Computed values

crystal & system & method & remark & result \\
\hline
gaseous ZnCl2(PH3)⁺ & doublet, in loosely held pieces, cation of: dichloro(phosphine)zinc & ωB97X-D3(BJ) & DFT may falsely share the charge between the ion's pieces & Hirshfeld charge on the Zn atom 0.64 e; least positive Hirshfeld charge on one Cl atom -0.20 e; most positive Hirshfeld charge on one Cl atom -0.08 e; Hirshfeld spin population on the Zn atom 0.01; lowest Hirshfeld spin population on one Cl atom 0.00; highest Hirshfeld spin population on one Cl atom 0.26 \\
gaseous Zn(SiH3)⁺ & singlet, cation of: (silyl)zinc & ωB97X-D3(BJ) & - & Hirshfeld charge on the Zn atom 0.67 e; Hirshfeld charge on the silyl ligand 0.33 e \\
gaseous ZnMe2(NH3)⁺ & doublet, cation of: amminedimethylzinc & ωB97X-D3(BJ) & - & Hirshfeld charge on the Zn atom 0.56 e; least positive Hirshfeld charge on one methyl ligand -0.07 e; most positive Hirshfeld charge on one methyl ligand 0.14 e; Hirshfeld charge on the ammine ligand 0.36 e; Hirshfeld spin population on the Zn atom 0.13; lowest Hirshfeld spin population on one methyl ligand 0.18 \\
gaseous ZnI2 & name: zinc diiodide & ωB97X-D3(BJ) & - & Hirshfeld charge on the Zn atom 0.42 e; Hirshfeld charge on each I atom -0.21 e \\